With DFT-r2SCAN, we obtain for an O atom (bonded to 1 In and 2 Ga; 2.69 Å from the defect) at an O vacancy holding two H (charge 0; as two H on metals; the missing O was bonded to 2 In and 2 Ga; nearest metals Ga at 2.2 Å, Ga at 2.2 Å, In at 2.3 Å, In at 2.8 Å and In at 3.4 Å) in amorphous oxide of In and Ga in the atomic ratio 1:1 (remark: not checked against measurements; a learned potential made the glass; with the core hole its sign may differ) an initial-state O 1s binding-energy shift (relative to its element's mean in the defect-free film) of 0.37 eV and an initial-state O 1s binding-energy shift (relative to the same atom without the defect) of 0.29 eV.
Calculations on N₂ on C₆H₆-precovered Mo(110) (1.7 C₆H₆/nm²) (surface cell area 1.75 nm²) with RPBE//rev-vdW-DF2 (remark: the same calculation in rev-vdW-DF2 missed its lab check on clean surfaces) yield an adsorption energy (negative if bound) of -0.76 eV.